First-principles data

WC-type molybdenum monophosphide
functional: PBEsol
density of states within about 0.2 eV of the Fermi level: 0.392 states/eV per atom
mean Fermi velocity: 6.199 10⁵ m/s

CoNiIn2 (space group P4/mmm)
functional: RPBE
density of states within about 0.2 eV of the Fermi level: 0.507 states/eV per atom
mean Fermi velocity: 5.184 10⁵ m/s
spin polarisation near the Fermi level: -5.71 %
largest spin moment on one atom: 0.853 μB